Calculated properties

r²SCAN on r²SCAN+rVV10 geometries run on clean MgO(100) slab, surface Mg atom (bonded to 5 O, and to N of the adsorbate; 0.1 Å above the adsorbate-free surface's top heavy atom; one of 2 alike) beside intact adsorbed SiH2(NEt2)2, at a coverage of 0.57/nm² finished: ground-state Bader charge of Mg = 1.68 e, net Bader charge of the core-ionized magnesium atom, core-hole charge included = 2.25 e